## Zn2Hg5Te7 (I-4m2, tetragonal)
DFT (r2SCAN) results
volume: 33.4 Å³ per atom